{"compound": "Ni in place of one Ti atom 2.2 Å below the TiN(100) surface", "method": "rev-vdW-DF2", "height of Ni above the clean surface's top atoms [Å]": -1.66, "displacement of Ni from the lattice site [Å]": 0.57, "distance from Ni to the nearest N [Å]": 1.92, "distance from Ni to the nearest Ti [Å]": 2.52, "Bader charge of Ni [e]": 0.49, "largest displacement of a host atom [Å]": 0.26}